{"compound": "TiV3Al2C2", "space_group": "P3m1, No. 156", "system": "germanium-on-aluminum substitution (next to 6 Al and 6 V), 1 in 8", "method": "r²SCAN+SOC", "remark": "doubtful: it includes the strain energy of another functional's geometry", "substitution energy [eV]": 0.2}
{"compound": "MgPb2SSe2", "space_group": "P-3m1, No. 164", "system": "neutral hydrogen interstitial defect, 24-atom cell, from the pure elements", "method": "PET-OMAD-S (machine-learned potential)", "defect formation energy [eV]": 1.1}
{"compound": "PdHg", "system": "slab cut parallel to the (110) plane, about 11 Å thick, with In for the outermost Hg", "method": "GGA-PBEsol", "calculated band gap [eV]": 0.0}
{"compound": "Sc5InN6", "space_group": "C2/m, No. 12", "system": "neutral nitrogen monovacancy (next to 1 In and 5 Sc), 24-atom cell, from the pure elements", "method": "r²SCAN+rVV10+SOC", "defect formation energy [eV]": 3.6}
{"compound": "ordered MgCd0.5Zn0.5TeO", "space_group": "Pm, No. 6", "method": "GGA-PBEsol", "volume [Å³/atom]": 20}
{"compound": "SnSe", "system": "slab cut parallel to the (110) plane, about 11 Å thick, with S for the outermost Se", "method": "PW91", "remark": "doubtful: the k-mesh, or the interpolation on it, may be too coarse", "work function [eV]": 4.1}
{"compound": "CoPdNi2", "space_group": "C2/m", "system": "(010) surface, 6.5 Å film", "method": "GGA-PBE", "work function [eV]": 4.5}
{"compound": "Al3GaO6", "space_group": "R3", "system": "neutral Al vacancy (site 1 of 3), 40-atom cell, from the pure elements", "method": "GGA-PBEsol", "defect formation energy [eV]": 12.2}
{"compound": "ilmenite-type MgSnO3", "space_group": "R-3, No. 148", "system": "copper-on-magnesium substitution, 1 in 8", "method": "HSE", "remark": "doubtful", "calculated widest gap near the Fermi level [eV]": 3.204, "measured": "MgSnO3 (phase not stated): optical gap = 3.38 eV (film, direct allowed, spray-deposited from 1:1 Mg:Sn solution, annealed at 500 C, Tauc plot)"}
{"compound": "Ge13Si", "space_group": "R3m, No. 160", "system": "neutral germanium monovacancy (site 2 of 13), 42-atom cell", "method": "r²SCAN", "calculated gap between filled and empty levels [eV]": 0.000}
{"compound": "ordered Cd0.25Hg0.25Zn0.5S", "space_group": "P3m1, No. 156", "method": "GGA-PBEsol", "energy of formation [eV/atom]": -0.6}
{"compound": "VS", "space_group": "Pnma, No. 62", "system": "(100) slab, 5.8 Å film", "method": "GGA-PBE", "electron affinity [eV]": 4.9}
{"compound": "Ge4TeS3", "space_group": "R3m", "method": "GGA-PBE", "energy of formation [eV/atom]": -0.2}
{"compound": "Lu3Pt2NiBi3", "space_group": "Imm2, No. 44", "method": "PET-OMat-S+D3(BJ) (machine-learned potential)", "remark": "without LO-TO splitting", "top optical phonon [cm-1]": 177}
{"compound": "SnO2", "space_group": "P3221, No. 154", "method": "r²SCAN", "lattice constant a [Å]": 5.271, "lattice constant c [Å]": 6.246, "density [g/cm³]": 4.996, "mean distance to the nearest neighbour [Å]": 1.946, "shortest distance between two atoms [Å]": 1.946, "measured": "SnO2 (cassiterite, P42/mnm): density = 7 g/cm³ (synthetic)"}
{"compound": "2H-MoS2", "space_group": "P63/mmc", "system": "Fe substituting for Mo, 1 in 8", "method": "PBE+D3(BJ)", "lattice constant a [Å]": 3.146, "lattice constant c [Å]": 12.01, "mean distance from the doped site to its 6 nearest neighbours [Å]": 2.323, "change in volume per atom [%]": -0.598}